Calculated properties

crystal; symmetry; case; functional; remark; result; experiment
trigonal InCuY; P31m; Zn_Cu (next to 3 In and 6 Y), 1 out of 9; DFT (r2SCAN); -; DOS near EF (about ±0.4 eV) 0.478 states/eV per atom; -
cubic HgPd; P213; -; hybrid DFT (HSE06); doubtful: it includes the strain energy of another functional's geometry; formation energy -0.29 eV atom⁻¹; HgPd (P4/mmm): formation enthalpy = -11.3 kcal/mol
monoclinic HgSn2MgSe4; P2/m; neutral Mg_Sn (site 1 of 2), supercell size: 32 atoms, reference: pure elements; hybrid DFT (HSE06); doubtful: it includes the strain energy of another functional's geometry; E_f -1.97 eV; -
BaCaRu2O8; P-1; Cl substituting for O (4-fold site), 1 in 24; DFT (r2SCAN); -; "calculated maximum gap around the Fermi energy 0.756 eV; calculated energy gap between occupied and unoccupied states 0.756 eV"; -
rhombohedral GaTlK2F6; R-3; Se_F, 1 out of 18; DFT (r2SCAN); -; "average distance from the dopant site to its nearest neighbor 2.598 Å; volume change per atom 3.070 %"; -
orthorhombic Pt3Nb2(001) surface; Immm; d_slab = 14.2 Å; r2SCAN+SOC; -; vacuum work function 5.25 eV; -
Al4CuCoRu2; -; (110)-oriented slab, thickness ≈ 8 Å, Ni substituted for the outermost Al; DFT (r2SCAN); -; magnetic moment 0.52 μ_B/atom; -
CuGaSn2O6; R3; Hg substituting for Ga, 1 in 4; DFT (r2SCAN); -; DOS near EF (about ±0.4 eV) 0.553 states/eV per atom; -
monoclinic PdRuCr2Nb4; Pm; -; DFT (r2SCAN); -; magnetic moment 0.38 μ_B/atom; -
YLuO3; R3c; -; WC; -; conduction-band effective mass 0.42 m₀; -
Pt7Cu; Fm-3m; Bi substituting for Cu, 1 in 4; rev-vdW-DF2; doubtful: it includes the strain energy of another functional's geometry; substitutional energy 1.15 eV; -
SrZn; Pnma; (001) surface, 15.5 Å film; WC; -; calculated Eg 0.00 eV; -
Cu2ZnSnS4; I-4; Si substituting for Zn, 1 in 4; hybrid DFT (HSE06); doubtful: it includes the strain energy of another functional's geometry; substitutional energy 3.23 eV; -
trigonal TlLaI; P-3m1; two-dimensional crystal, 1 ML; SevenNet-0+D3(BJ) (machine-learned potential); -; formation energy -1.02 eV atom⁻¹; -
CsCl-type cobalt monosilicide; -; Li_Si, 1 out of 16; r2SCAN+rVV10; doubtful; substitutional energy -1.74 eV; -
LaFI2; P63/mmc; sheet, 4 layers; r2SCAN+D3(BJ); -; ionization potential 6.77 eV; -